Simulation summary

Crystal & Space group & Case & Functional & Remark & Result \\
\hline
TiNbN2 & I41/amd & - & PBEsol & - & volume 9.9 Å³ per atom \\
SrY2Al9 & R-3m & - & HSE06 & - & density of states within about 0.4 eV of the Fermi level 0.382 states/eV per atom \\
RbHgInF$_6$ & #149 & - & LDA & - & computed smallest direct gap 2.816 eV \\
Nb$_3$Rh & #225 & - & r²SCAN & - & phonon-limited resistivity at 300 K 21.8 μΩ cm \\
Mn2CoSn & F-43m & -2% biaxial strain in the (111) plane & AM05 & - & density of states within about 0.2 eV of the Fermi level 1.316 states/eV per atom; mean Fermi velocity 2.123 10⁵ m/s \\
K$_4$H$_2$ClBr & #10 & +3% biaxial strain in the (001) plane & HSE06 & - & lattice constant a 7.734 Å; lattice constant b 4.462 Å; lattice constant c 7.440 Å; density 1.887 g/cm³; mean distance to the nearest neighbour 3.049 Å; shortest distance from K to its first shell of neighbours 2.984 Å \\
MgCu$_2$SiSeTe$_3$ & #8 & - & HSE06 & without LO-TO splitting & highest zone-center phonon 386 cm⁻¹ \\
ScInGa$_2$N$_4$ & #10 & +3% uniaxial strain along [001] & PBEsol & - & volume 10.8 Å³ per atom \\
Ru2Pt3Ag & P4/mmm & - & r2SCAN-L & - & formation energy 0.05 eV per atom \\
CdZnSi2P4 & I-4 & - & PBEsol & - & hole mass (harmonic mean over directions) 0.334 m_e; shear modulus (Hill average) 46.96 GPa; Young's modulus (Hill average) 119.4 GPa; elastic constant C11 131.8 GPa; elastic constant C12 62.59 GPa; elastic constant C13 67.65 GPa \\
MgAuZn$_2$ & #139 & on the lattice of MgPdZn2 & HSE06 & - & computed band gap 0.00 eV \\
LiMoOsAl & #216 & - & PBEsol+DMFT & - & largest lasting moment of a d shell in the paramagnet 0.045 μB; largest instantaneous moment of a d shell 1.745 μB; mass enhancement of the quasiparticles 1.059 \\